| compound | space group | system | method | remark | result |
|---|---|---|---|---|---|
| hydroxylated α-Al2O3(0001) (15.3 μ-OH nm⁻²) after Br-for-OH substitution at 5.1 nm⁻² | - | cell area 1.37 nm² | HSE06//r²SCAN+rVV10 | a rebuilt layer, which a real surface needn't reach | vacuum level shift relative to the unmodified surface, referenced to the electrostatic potential deep in the slab 3.83 eV |
| elementary step SiCl2F2* → SiClF2* + Cl* on the Ru/Si-terminated (110) surface of RuSi in the CsCl structure type | - | - | rev-vdW-DF2 | this method missed its lab check | E_TS − E_IS, with the adsorbed reactant as initial state 0.62 eV; apparent activation energy relative to the gas-phase reactant 0.29 eV |
| saturated AlN(10-10) with one Al–NH2 bond per topmost Al and one N–H bond per topmost N | - | band of the N-H stretch of weakly hydrogen-bonded NH bonded to Al and Si (one mode per cell) at the reacting site after the step N-H* + SiMe3(NMe2) → N-SiMe3* + HNMe2, simulation cell of 0.9 nm² | DFT-PBEsol | not checked against measurements; the product may have lower forms | absolute IR intensity A per cell (E-field perpendicular to the surface) 0.1 km/mol |
| Si32C16O48H32 model of organosilicate glass (SiCOH) in which one bridge in four is CH2 | - | reaction Si-O + H2O → Si-OH + H-O of one molecule with one Si-O bond, for one 1.62 Å Si–O bond selected for low product energy, attacked Si coordinated by 4 O, leaving O by 2 Si, Si–O–Si angle 162° | r²SCAN+rVV10 | barely checked against measurements; the glass is a bond-switching model; probably about 0.2 eV too low, to judge by coupled cluster on molecules | E_TS (vs. free gas + empty glass) 0.88 eV; activation barrier ΔE‡ referenced to the molecule's most stable precursor state at the bond 1.32 eV |
| CH3CCN(CH3)CH3 on Al/Ni-terminated NiAl(110) | - | - | detailed balance with unit sticking on optB88-vdW//rev-vdW-DF2 | the same calculation in rev-vdW-DF2 missed its lab check on binding energies | base-10 logarithm of the desorption rate constant in s⁻¹ at 200 °C -3.4; base-10 logarithm of the desorption rate constant in s⁻¹ at 300 °C 0.6; base-10 logarithm of the desorption rate constant in s⁻¹ at 400 °C 3.5 |
| dimerized Si(100) (2×1) with a monolayer of H, one on each dimer atom | - | N atom (in C3CoNO4; bonded to O and Co, and to Si of the surface) of reacted Co(CO)3(NO) (inserted into a surface Si-Si bond), adsorption density 0.85 nm⁻² | r²SCAN ΔSCF on r²SCAN+rVV10 geometries | its lab check passed, but had no case like this; other products may be lower; less sure, as electrons probably drifted into a level that the hole pulls down | N 1s core-electron binding energy (CEBE) from the adsorbate-free substrate's vacuum level on a scale anchored to one measured line 403.32 eV |
| Pca2_1 HfO2:(Y,Sc) with 3.12% Y and 3.12% Sc on the cation sublattice and 1.56% charge-compensating V_O on the O sublattice | - | unstressed, one Hf30YScO63 SQS, uniform polarization inversion, SA-type oxygen displacement across the cation planes, Pbcm structure on the path | DFT-PBEsol | the same calculation in r2SCAN+rVV10 missed its lab check; real films switch at far lower fields | ideal coercive field from the steepest point of the switching energy profile, forward 18.4 MV/cm; intrinsic switching field from the maximum slope of the energy path, backward 18.4 MV/cm |
| Σ9 (110) twist grain boundary in fcc Cu | - | - | RPBE | not checked against measurements; the cut leaves faces that lie above the crystal's plain ones | separation energy 1.97 J m-2 |
| monoclinic HfO2 | - | P dopant on an O site, 3-fold Hf-coordinated O site, mean distance 2.08 Å, total magnetic moment 0 μB for q = +5 and 1 μB for q = +4, metastable configuration for q = +4 | HISS | it has rearranged away from the named sites; one charge is never the lowest (negative U); an unsure charge correction; such values missed their lab check | energy released on relaxing charge state +5 from the equilibrium geometry of charge state +4 to its own 2.78 eV; Huang–Rhys factor S for relaxation in charge state +5 from the geometry of charge state +4 50; accepting-mode phonon energy ħΩ for charge state +5, along the +5/+4 configuration coordinate 53 meV; energy released on relaxing charge state +4 from the equilibrium geometry of charge state +5 to its own 1.47 eV; Huang–Rhys factor S for relaxation in charge state +4 from the geometry of charge state +5 48; accepting-mode phonon energy ħΩ for charge state +4, along the +5/+4 configuration coordinate 27 meV |
| reaction Mo(C6H6)* + O* → Mo* + cyclo[CH(O)CHCHCHCHCH]* on Mo(111) | - | - | RPBE//rev-vdW-DF2 | this method puts whole depositions too far uphill | energy of reaction with all species adsorbed separately 1.93 eV |
| diffusion of the Cu vacancy along the metastable form of the coincidence interface of Al-terminated θ-CuAl2(001) with N-terminated WC-type TaN(0001) | - | 3:15 supercell match, relative rotation 15°, with the strain (0.1% and -3.7%) applied to TaN | DFT-PBEsol | the same calculation in r2SCAN missed its lab check; an idealized interface; the clean interface may be only metastable; a lower structure may exist | migration barrier along [010] 1.07 eV; migration barrier along [-100] 1.07 eV; migration barrier along the easiest direction, referenced to bulk 0.29 eV; migration barrier in the easiest direction minus the bulk's, plus the segregation energy -0.60 eV |
| rutile MgF2 | P42/mnm | interstitial Cu | r²SCAN with HSE06 band edges | a lower state may be missing; less sure for a partly filled d or f shell; an unsure finite-size correction; the host's gap may be too narrow | (2+/+) level relative to the valence band maximum 3.39 eV; (2+/+) level's depth below the conduction band minimum 6.08 eV |